{"compound": "Ba3Sr3Pb2SO", "space_group": "I-42m", "method": "SevenNet-0 (machine-learned potential)", "remark": "doubtful: the cell and its end members may not have kept one structure", "Ba3Sr3Pb2O2–Ba3Sr3Pb2S2 mixing energy (P-4m2 endmembers as reference) [meV atom⁻¹]": 22.90}
{"compound": "Ba6Sr6Pb4SO3", "space_group": "Fmm2", "method": "SevenNet-0 (machine-learned potential)", "remark": "doubtful: the cell and its end members may not have kept one structure", "Ba3Sr3Pb2O2–Ba3Sr3Pb2S2 mixing energy (P-4m2 endmembers as reference) [meV atom⁻¹]": 8.834}